Computed values

[r2SCAN on HSE06 geometries] monoclinic HfO2, S atom occupying an O lattice site neighboring an Al atom occupying a Hf lattice site (S_O–Al_Hf), charge 0, spin 1/2, on the O site with 3 Hf at a mean 2.08 Å, about C1 symmetry, nucleus: O with 1 Al at 2.09 Å, 2 Hf at 2.10 to 2.11 Å and 1 S at 2.28 Å, 2.28 Å from the atom with the most spin (remark: this charge is never the stable one): e²qQ/h for ¹⁷O = -4.26 MHz, net spin within the atom's Voronoi cell = 0.328 electrons
[r2SCAN on HSE06 geometries] alpha-Al2O3 (R-3c), F on O's site next to Ge on Al's site, charge +1, spin 1/2, about C1 symmetry, nucleus: O with 3 Al at 1.85 to 1.98 Å and 1 Ge at 2.13 Å, 2.13 Å from the atom with the most spin (remark: this charge is never the stable one): e²qQ/h for ¹⁷O = 2.39 MHz, net spin within the atom's Voronoi cell = 0.089 electrons